DFT results

Compound	Symmetry	Theory	Shortest P–O distance [Å]	Shortest Sb–O distance [Å]	Shortest Sn–O distance [Å]
O16P4Sb3Sn	Pm, no. 6	DFT-r2SCAN	1.53	1.99	2.02